Task: estimate the r2SCAN result for C-site N near the boundary between SiO2 and polar-face 4H-SiC (3.9 Å into the 4H-SiC from interface 1, the Si face, (0001), of 4H-SiC against SiO2) (remark: one site in one model; shallow levels aren't counted).
Answer: stable charge across the gap of 4H-SiC 1 e